compound & space group & system & functional & square root of the one-axis MSD of tungsten atoms at 298 K calculated with the r²SCAN functional [Å] \\
\hline
W2CuAl5 & No. 115 & element: W & r²SCAN, harmonic & 0.05 \\